crystal, space group, case, method, result, lab value
W2TaNbC4, Pmmm, -, AM05, density of states within about 0.2 eV of the Fermi level 0.414 states/eV per atom, -
SnGe4Se4Te, R3m, "+1.5% biaxial strain in the (0001) plane, other dimensions held", r²SCAN, "energy relative to the unstrained cell 3.959 meV/atom; mean in-plane stress, positive in tension 1.608 GPa", -
Cu2BaS2, I41/amd, -, LC-ωPBE, theoretical band gap 7.35 eV, "Cu2BaS2 (α, Pnma): band gap = 2.3 eV"
cesium hydrosulfide, I4/m, -, HSE, theoretical smallest direct gap 4.616 eV, -